orthorhombic NiCuCoMn (Pmmm) by r²SCAN -> net moment 1.6 μB per atom